DFT results

Ca5As7P in Cm was studied in DFT (r2SCAN), where its heat of formation equals -1.02 eV atom⁻¹.